Q: What does HSE06 give for monoclinic La<sub>2</sub>MgGeO<sub>6</sub> (P2<sub>1</sub>/c)?
A: The calculated band gap E<sub>g</sub> is 5.67 eV.

Task: estimate the HSEsol result for monoclinic Rb<sub>2</sub>ZnSb<sub>2</sub>Te<sub>5</sub> (C2/m).
Answer: calculated band gap E<sub>g</sub> 0.95 eV